Computed values

formula  space group  system  theory  remark  result
monoclinic zirconium oxide  P2_1/c, monoclinic  titanium–magnesium defect pair (TiZr–MgZr), charge -1, spin 1/2, about C1 symmetry, nucleus: Zr with 7 O at 2.06 to 2.26 Å, 2.26 Å from the atom with the most spin  PBEsol on HSE06 geometries  this charge is never the stable one  quadrupole coupling eQVzz/h of ⁹¹Zr -29.5 MHz; net spin on the atom (in its Voronoi cell) -0.011 electrons
ordered Hf0.5Zr0.5O2  Pc, monoclinic  vacancy–tantalum defect pair (VO–TaHf), polar orthorhombic phase, Hf and Zr in alternate (001) planes, charge -2, spin 1/2, on the O site with 1 Hf and 2 Zr at a mean 2.11 Å, about C1 symmetry, nucleus: Zr with 6 O at 2.16 to 2.46 Å and 1 Ta at 2.83 Å, 2.83 Å from the atom with the most spin  HSE  not checked against measurements  quadrupole coupling eQVzz/h of ⁹¹Zr -47.5 MHz; field-gradient asymmetry η 0.82